Calculated properties

CuAgHgSiS4 in Pc was studied in HSE06, where its formation energy equals -0.47 eV atom⁻¹.